Simulation summary

- BiSeBr in P21/m: vdW-DF3-opt2 energy of formation -0.68 eV per atom
- Zn2Ca2Sb2O in P63/mmc, No. 194: PET-OMAD-S (machine-learned potential) volume 21.8 Å³ per atom